Simulation summary

According to optPBE-vdW, Ag substituting for Ca in monoclinic AlCaLiN2 in P2_1/c (1-in-8 replacement) has a net spin moment of the cell of 0.992 μB and a largest spin moment on one atom of 0.196 μB.